First-principles data

| Formula | Space group | Method | Lowest optical phonon frequency at Γ (imaginary shown as negative) [cm-1] |
|---|---|---|---|
| Ni$_3$AuCu$_2$In$_2$ | Amm2 | MACE-MPA-0 (machine-learned potential) | 59.08 |
| Ag$_7$Cu | Cmmm | PET-MAD-S 1.6 (machine-learned potential) | 63.09 |